AgCd2AlS4 [No. 121]; AMSET without the carriers' screening of phonons (r2SCAN's bands fitted to HSE06's, with spin-orbit coupling); hole mobility at 600 K (AMSET) 2 cm²/(V s); AMSET power factor S²σ at optimal hole doping at 600 K 8.7 μW/(cm K²); thermoelectric power from AMSET for 10¹⁹ holes/cm³ at 600 K 606 μV K⁻¹; peak p-type ZT at 600 K with an assumed lattice thermal conductivity 0.45; hole drift mobility along the second-best axis at T = 600 K from AMSET 2 cm²/(V s); polar optical phonon scattering rate of holes in the pure crystal at 600 K 437.8 per ps
LiInTeS [No. 24]; AMSET without the carriers' screening of phonons (r2SCAN's bands fitted to HSE06's, with spin-orbit coupling); hole mobility at 600 K (AMSET) 10 cm²/(V s); AMSET power factor S²σ at optimal hole doping at 600 K 10.5 μW/(cm K²); thermoelectric power from AMSET for 10¹⁹ holes/cm³ at 600 K 383 μV K⁻¹; peak p-type ZT at 600 K with an assumed lattice thermal conductivity 0.35; hole drift mobility along the second-best axis at T = 600 K from AMSET 12 cm²/(V s); polar optical phonon scattering rate of holes in the pure crystal at 600 K 205.1 per ps
Lu2SeS2 [No. 71]; AMSET without the carriers' screening of phonons (r2SCAN's bands fitted to HSE06's, with spin-orbit coupling); hole mobility at 600 K (AMSET) 9 cm²/(V s); AMSET power factor S²σ at optimal hole doping at 600 K 6.9 μW/(cm K²); thermoelectric power from AMSET for 10¹⁹ holes/cm³ at 600 K 401 μV K⁻¹; peak p-type ZT at 600 K with an assumed lattice thermal conductivity 0.33; hole drift mobility along the second-best axis at T = 600 K from AMSET 10 cm²/(V s); polar optical phonon scattering rate of holes in the pure crystal at 600 K 284.7 per ps
Na2PdO2 [No. 71]; AMSET without the carriers' screening of phonons (r2SCAN's bands fitted to HSE06's, with spin-orbit coupling); hole mobility at 600 K (AMSET) 1 cm²/(V s); AMSET power factor S²σ at optimal hole doping at 600 K 5.8 μW/(cm K²); thermoelectric power from AMSET for 10¹⁹ holes/cm³ at 600 K 594 μV K⁻¹; peak p-type ZT at 600 K with an assumed lattice thermal conductivity 0.30; hole drift mobility along the second-best axis at T = 600 K from AMSET 1 cm²/(V s); polar optical phonon scattering rate of holes in the pure crystal at 600 K 579.6 per ps
chalcopyrite AgAlSe2 [I-42d]; AMSET without the carriers' screening of phonons (r2SCAN's bands fitted to HSE06's, with spin-orbit coupling); hole mobility at 600 K (AMSET) 5 cm²/(V s); AMSET power factor S²σ at optimal hole doping at 600 K 11.0 μW/(cm K²); thermoelectric power from AMSET for 10¹⁹ holes/cm³ at 600 K 502 μV K⁻¹; peak p-type ZT at 600 K with an assumed lattice thermal conductivity 0.45; hole drift mobility along the second-best axis at T = 600 K from AMSET 5 cm²/(V s); polar optical phonon scattering rate of holes in the pure crystal at 600 K 226.3 per ps
CuCd2GaTe4 [No. 121]; AMSET without the carriers' screening of phonons (r2SCAN's bands fitted to HSE06's, with spin-orbit coupling); hole mobility at 600 K (AMSET) 40 cm²/(V s); AMSET power factor S²σ at optimal hole doping at 600 K 16.5 μW/(cm K²); thermoelectric power from AMSET for 10¹⁹ holes/cm³ at 600 K 367 μV K⁻¹; peak p-type ZT at 600 K with an assumed lattice thermal conductivity 0.64; hole drift mobility along the second-best axis at T = 600 K from AMSET 38 cm²/(V s); polar optical phonon scattering rate of holes in the pure crystal at 600 K 73.7 per ps
CuPt-ordered GaAlAs2; AMSET without the carriers' screening of phonons (r2SCAN's bands fitted to HSE06's, with spin-orbit coupling); hole mobility at 600 K (AMSET) 87 cm²/(V s); AMSET power factor S²σ at optimal hole doping at 600 K 31.2 μW/(cm K²); thermoelectric power from AMSET for 10¹⁹ holes/cm³ at 600 K 375 μV K⁻¹; peak p-type ZT at 600 K with an assumed lattice thermal conductivity 0.97; hole drift mobility along the second-best axis at T = 600 K from AMSET 94 cm²/(V s); polar optical phonon scattering rate of holes in the pure crystal at 600 K 34.9 per ps
wurtzite GaP; AMSET without the carriers' screening of phonons (r2SCAN's bands fitted to HSE06's, with spin-orbit coupling); hole mobility at 600 K (AMSET) 67 cm²/(V s); AMSET power factor S²σ at optimal hole doping at 600 K 29.2 μW/(cm K²); thermoelectric power from AMSET for 10¹⁹ holes/cm³ at 600 K 378 μV K⁻¹; peak p-type ZT at 600 K with an assumed lattice thermal conductivity 0.85; hole drift mobility along the second-best axis at T = 600 K from AMSET 76 cm²/(V s); polar optical phonon scattering rate of holes in the pure crystal at 600 K 37.8 per ps
ZnInAsTe [No. 160]; AMSET without the carriers' screening of phonons (r2SCAN's bands fitted to HSE06's, with spin-orbit coupling); hole mobility at 600 K (AMSET) 62 cm²/(V s); AMSET power factor S²σ at optimal hole doping at 600 K 20.6 μW/(cm K²); thermoelectric power from AMSET for 10¹⁹ holes/cm³ at 600 K 354 μV K⁻¹; peak p-type ZT at 600 K with an assumed lattice thermal conductivity 0.74; hole drift mobility along the second-best axis at T = 600 K from AMSET 62 cm²/(V s); polar optical phonon scattering rate of holes in the pure crystal at 600 K 55.0 per ps
LaGaTe2 [No. 11]; AMSET without the carriers' screening of phonons (r2SCAN's bands fitted to HSE06's, with spin-orbit coupling); hole mobility at 600 K (AMSET) 27 cm²/(V s); AMSET power factor S²σ at optimal hole doping at 600 K 10.1 μW/(cm K²); thermoelectric power from AMSET for 10¹⁹ holes/cm³ at 600 K 344 μV K⁻¹; peak p-type ZT at 600 K with an assumed lattice thermal conductivity 0.43; hole drift mobility along the second-best axis at T = 600 K from AMSET 19 cm²/(V s); polar optical phonon scattering rate of holes in the pure crystal at 600 K 145.5 per ps
NaZn2InTe4 [No. 121]; AMSET without the carriers' screening of phonons (r2SCAN's bands fitted to HSE06's, with spin-orbit coupling); hole mobility at 600 K (AMSET) 15 cm²/(V s); AMSET power factor S²σ at optimal hole doping at 600 K 9.7 μW/(cm K²); thermoelectric power from AMSET for 10¹⁹ holes/cm³ at 600 K 402 μV K⁻¹; peak p-type ZT at 600 K with an assumed lattice thermal conductivity 0.44; hole drift mobility along the second-best axis at T = 600 K from AMSET 14 cm²/(V s); polar optical phonon scattering rate of holes in the pure crystal at 600 K 142.1 per ps
InAlSb2 [No. 115]; AMSET without the carriers' screening of phonons (r2SCAN's bands fitted to HSE06's, with spin-orbit coupling); hole mobility at 600 K (AMSET) 145 cm²/(V s); AMSET power factor S²σ at optimal hole doping at 600 K 31.9 μW/(cm K²); thermoelectric power from AMSET for 10¹⁹ holes/cm³ at 600 K 323 μV K⁻¹; peak p-type ZT at 600 K with an assumed lattice thermal conductivity 0.93; hole drift mobility along the second-best axis at T = 600 K from AMSET 151 cm²/(V s); polar optical phonon scattering rate of holes in the pure crystal at 600 K 27.1 per ps
chalcopyrite BeSnP2, temperature: 600, bands: hse06, carriers: holes, doping: 19; AMSET without the carriers' screening of phonons (r2SCAN's bands fitted to HSE06's, with spin-orbit coupling); hole mobility at 600 K (AMSET) 95 cm²/(V s); hole drift mobility along the second-best axis at T = 600 K from AMSET 99 cm²/(V s); POP share of the total hole scattering rate at 600 K (pure crystal) 91 %; polar optical phonon scattering rate of holes in the pure crystal at 600 K 38.7 per ps; μ_p from AMSET at 600 K and 10¹⁹ holes/cm³ 60 cm²/(V s); p-type conductivity at p = 10¹⁹ cm⁻³ and 600 K (AMSET) 96 S/cm
Ge2SeS [No. 26]; AMSET without the carriers' screening of phonons (r2SCAN's bands fitted to HSE06's, with spin-orbit coupling); hole mobility at 600 K (AMSET) 13 cm²/(V s); AMSET power factor S²σ at optimal hole doping at 600 K 14.0 μW/(cm K²); thermoelectric power from AMSET for 10¹⁹ holes/cm³ at 600 K 426 μV K⁻¹; peak p-type ZT at 600 K with an assumed lattice thermal conductivity 0.50; hole drift mobility along the second-best axis at T = 600 K from AMSET 12 cm²/(V s); polar optical phonon scattering rate of holes in the pure crystal at 600 K 129.3 per ps
BiScS3 [Pnma], temperature: 600, bands: hse06, carriers: holes, doping: 19; AMSET without the carriers' screening of phonons (r2SCAN's bands fitted to HSE06's, with spin-orbit coupling); hole mobility at 600 K (AMSET) 4 cm²/(V s); hole drift mobility along the second-best axis at T = 600 K from AMSET 5 cm²/(V s); POP share of the total hole scattering rate at 600 K (pure crystal) 99 %; polar optical phonon scattering rate of holes in the pure crystal at 600 K 321.8 per ps; μ_p from AMSET at 600 K and 10¹⁹ holes/cm³ 4 cm²/(V s); p-type conductivity at p = 10¹⁹ cm⁻³ and 600 K (AMSET) 6 S/cm
CuMgInTe3 [No. 20], temperature: 600, bands: hse06, carriers: holes, doping: 19; AMSET without the carriers' screening of phonons (r2SCAN's bands fitted to HSE06's, with spin-orbit coupling); hole mobility at 600 K (AMSET) 38 cm²/(V s); hole drift mobility along the second-best axis at T = 600 K from AMSET 40 cm²/(V s); POP share of the total hole scattering rate at 600 K (pure crystal) 97 %; polar optical phonon scattering rate of holes in the pure crystal at 600 K 70.2 per ps; μ_p from AMSET at 600 K and 10¹⁹ holes/cm³ 30 cm²/(V s); p-type conductivity at p = 10¹⁹ cm⁻³ and 600 K (AMSET) 49 S/cm
Mg2Ge2As3P [C2]; AMSET without the carriers' screening of phonons (r2SCAN's bands fitted to HSE06's, with spin-orbit coupling); hole mobility at 600 K (AMSET) 68 cm²/(V s); AMSET power factor S²σ at optimal hole doping at 600 K 21.1 μW/(cm K²); thermoelectric power from AMSET for 10¹⁹ holes/cm³ at 600 K 345 μV K⁻¹; peak p-type ZT at 600 K with an assumed lattice thermal conductivity 0.64; hole drift mobility along the second-best axis at T = 600 K from AMSET 59 cm²/(V s); polar optical phonon scattering rate of holes in the pure crystal at 600 K 45.3 per ps
GeSi2Se6 [No. 15]; AMSET without the carriers' screening of phonons (r2SCAN's bands fitted to HSE06's, with spin-orbit coupling); hole mobility at 600 K (AMSET) 4 cm²/(V s); AMSET power factor S²σ at optimal hole doping at 600 K 3.9 μW/(cm K²); thermoelectric power from AMSET for 10¹⁹ holes/cm³ at 600 K 468 μV K⁻¹; peak p-type ZT at 600 K with an assumed lattice thermal conductivity 0.22; hole drift mobility along the second-best axis at T = 600 K from AMSET 5 cm²/(V s); polar optical phonon scattering rate of holes in the pure crystal at 600 K 206.6 per ps
Al2Si2O7 [No. 15]; AMSET without the carriers' screening of phonons (r2SCAN's bands fitted to HSE06's, with spin-orbit coupling); hole mobility at 600 K (AMSET) 1 cm²/(V s); AMSET power factor S²σ at optimal hole doping at 600 K 1.6 μW/(cm K²); thermoelectric power from AMSET for 10¹⁹ holes/cm³ at 600 K 550 μV K⁻¹; peak p-type ZT at 600 K with an assumed lattice thermal conductivity 0.10; hole drift mobility along the second-best axis at T = 600 K from AMSET 1 cm²/(V s); polar optical phonon scattering rate of holes in the pure crystal at 600 K 432.7 per ps
In2Te2S [No. 44]; AMSET without the carriers' screening of phonons (r2SCAN's bands fitted to HSE06's, with spin-orbit coupling); hole mobility at 600 K (AMSET) 14 cm²/(V s); AMSET power factor S²σ at optimal hole doping at 600 K 8.1 μW/(cm K²); thermoelectric power from AMSET for 10¹⁹ holes/cm³ at 600 K 352 μV K⁻¹; peak p-type ZT at 600 K with an assumed lattice thermal conductivity 0.31; hole drift mobility along the second-best axis at T = 600 K from AMSET 9 cm²/(V s); polar optical phonon scattering rate of holes in the pure crystal at 600 K 181.5 per ps
Sc2SeS2 [No. 71]; AMSET without the carriers' screening of phonons (r2SCAN's bands fitted to HSE06's, with spin-orbit coupling); hole mobility at 600 K (AMSET) 20 cm²/(V s); AMSET power factor S²σ at optimal hole doping at 600 K 9.3 μW/(cm K²); thermoelectric power from AMSET for 10¹⁹ holes/cm³ at 600 K 342 μV K⁻¹; peak p-type ZT at 600 K with an assumed lattice thermal conductivity 0.38; hole drift mobility along the second-best axis at T = 600 K from AMSET 18 cm²/(V s); polar optical phonon scattering rate of holes in the pure crystal at 600 K 156.7 per ps
BaSiP2 [C2/c]; AMSET without the carriers' screening of phonons (r2SCAN's bands fitted to HSE06's, with spin-orbit coupling); hole mobility at 600 K (AMSET) 1 cm²/(V s); AMSET power factor S²σ at optimal hole doping at 600 K 4.0 μW/(cm K²); thermoelectric power from AMSET for 10¹⁹ holes/cm³ at 600 K 556 μV K⁻¹; peak p-type ZT at 600 K with an assumed lattice thermal conductivity 0.21; hole drift mobility along the second-best axis at T = 600 K from AMSET 1 cm²/(V s); polar optical phonon scattering rate of holes in the pure crystal at 600 K 594.4 per ps
ZnInPS [No. 160]; AMSET without the carriers' screening of phonons (r2SCAN's bands fitted to HSE06's, with spin-orbit coupling); hole mobility at 600 K (AMSET) 23 cm²/(V s); AMSET power factor S²σ at optimal hole doping at 600 K 14.4 μW/(cm K²); thermoelectric power from AMSET for 10¹⁹ holes/cm³ at 600 K 388 μV K⁻¹; peak p-type ZT at 600 K with an assumed lattice thermal conductivity 0.53; hole drift mobility along the second-best axis at T = 600 K from AMSET 33 cm²/(V s); polar optical phonon scattering rate of holes in the pure crystal at 600 K 120.0 per ps
ternary skutterudite Ge3Ir2S3; AMSET without the carriers' screening of phonons (r2SCAN's bands fitted to HSE06's, with spin-orbit coupling); hole mobility at 600 K (AMSET) 137 cm²/(V s); AMSET power factor S²σ at optimal hole doping at 600 K 8.9 μW/(cm K²); thermoelectric power from AMSET for 10¹⁹ holes/cm³ at 600 K 212 μV K⁻¹; peak p-type ZT at 600 K with an assumed lattice thermal conductivity 0.39; hole drift mobility along the second-best axis at T = 600 K from AMSET 136 cm²/(V s); polar optical phonon scattering rate of holes in the pure crystal at 600 K 48.1 per ps
Cu2CdSiSe2S2 [No. 31], temperature: 600, bands: hse06, carriers: holes, doping: 19; AMSET without the carriers' screening of phonons (r2SCAN's bands fitted to HSE06's, with spin-orbit coupling); hole mobility at 600 K (AMSET) 9 cm²/(V s); hole drift mobility along the second-best axis at T = 600 K from AMSET 5 cm²/(V s); POP share of the total hole scattering rate at 600 K (pure crystal) 96 %; polar optical phonon scattering rate of holes in the pure crystal at 600 K 166.2 per ps; μ_p from AMSET at 600 K and 10¹⁹ holes/cm³ 8 cm²/(V s); p-type conductivity at p = 10¹⁹ cm⁻³ and 600 K (AMSET) 12 S/cm
rhombohedral BiAlO3 [No. 161]; AMSET without the carriers' screening of phonons (r2SCAN's bands fitted to HSE06's, with spin-orbit coupling); hole mobility at 600 K (AMSET) 1 cm²/(V s); AMSET power factor S²σ at optimal hole doping at 600 K 4.7 μW/(cm K²); thermoelectric power from AMSET for 10¹⁹ holes/cm³ at 600 K 564 μV K⁻¹; peak p-type ZT at 600 K with an assumed lattice thermal conductivity 0.25; hole drift mobility along the second-best axis at T = 600 K from AMSET 1 cm²/(V s); polar optical phonon scattering rate of holes in the pure crystal at 600 K 525.4 per ps
As2Se3 [No. 62]; AMSET without the carriers' screening of phonons (r2SCAN's bands fitted to HSE06's, with spin-orbit coupling); hole mobility at 600 K (AMSET) 3 cm²/(V s); AMSET power factor S²σ at optimal hole doping at 600 K 4.5 μW/(cm K²); thermoelectric power from AMSET for 10¹⁹ holes/cm³ at 600 K 457 μV K⁻¹; peak p-type ZT at 600 K with an assumed lattice thermal conductivity 0.23; hole drift mobility along the second-best axis at T = 600 K from AMSET 4 cm²/(V s); polar optical phonon scattering rate of holes in the pure crystal at 600 K 374.2 per ps
Cu2Al2TeS3 [No. 5]; AMSET without the carriers' screening of phonons (r2SCAN's bands fitted to HSE06's, with spin-orbit coupling); hole mobility at 600 K (AMSET) 11 cm²/(V s); AMSET power factor S²σ at optimal hole doping at 600 K 15.6 μW/(cm K²); thermoelectric power from AMSET for 10¹⁹ holes/cm³ at 600 K 509 μV K⁻¹; peak p-type ZT at 600 K with an assumed lattice thermal conductivity 0.65; hole drift mobility along the second-best axis at T = 600 K from AMSET 11 cm²/(V s); polar optical phonon scattering rate of holes in the pure crystal at 600 K 118.4 per ps
Cu2CdGeTeS3 [No. 8]; AMSET without the carriers' screening of phonons (r2SCAN's bands fitted to HSE06's, with spin-orbit coupling); hole mobility at 600 K (AMSET) 22 cm²/(V s); AMSET power factor S²σ at optimal hole doping at 600 K 24.1 μW/(cm K²); thermoelectric power from AMSET for 10¹⁹ holes/cm³ at 600 K 451 μV K⁻¹; peak p-type ZT at 600 K with an assumed lattice thermal conductivity 0.80; hole drift mobility along the second-best axis at T = 600 K from AMSET 17 cm²/(V s); polar optical phonon scattering rate of holes in the pure crystal at 600 K 94.5 per ps
Ag2GaBSe4 [No. 82], temperature: 600, bands: hse06, carriers: holes, doping: 19; AMSET without the carriers' screening of phonons (r2SCAN's bands fitted to HSE06's, with spin-orbit coupling); hole mobility at 600 K (AMSET) 8 cm²/(V s); hole drift mobility along the second-best axis at T = 600 K from AMSET 9 cm²/(V s); POP share of the total hole scattering rate at 600 K (pure crystal) 80 %; polar optical phonon scattering rate of holes in the pure crystal at 600 K 165.3 per ps; μ_p from AMSET at 600 K and 10¹⁹ holes/cm³ 7 cm²/(V s); p-type conductivity at p = 10¹⁹ cm⁻³ and 600 K (AMSET) 12 S/cm
Ag2CdGeS4 [Pmn21]; AMSET without the carriers' screening of phonons (r2SCAN's bands fitted to HSE06's, with spin-orbit coupling); hole mobility at 600 K (AMSET) 6 cm²/(V s); AMSET power factor S²σ at optimal hole doping at 600 K 5.2 μW/(cm K²); thermoelectric power from AMSET for 10¹⁹ holes/cm³ at 600 K 432 μV K⁻¹; peak p-type ZT at 600 K with an assumed lattice thermal conductivity 0.25; hole drift mobility along the second-best axis at T = 600 K from AMSET 3 cm²/(V s); polar optical phonon scattering rate of holes in the pure crystal at 600 K 234.6 per ps
ullmannite-type BiIrS; AMSET without the carriers' screening of phonons (r2SCAN's bands fitted to HSE06's, with spin-orbit coupling); hole mobility at 600 K (AMSET) 86 cm²/(V s); AMSET power factor S²σ at optimal hole doping at 600 K 53.6 μW/(cm K²); thermoelectric power from AMSET for 10¹⁹ holes/cm³ at 600 K 413 μV K⁻¹; peak p-type ZT at 600 K with an assumed lattice thermal conductivity 1.62; hole drift mobility along the second-best axis at T = 600 K from AMSET 86 cm²/(V s); polar optical phonon scattering rate of holes in the pure crystal at 600 K 41.7 per ps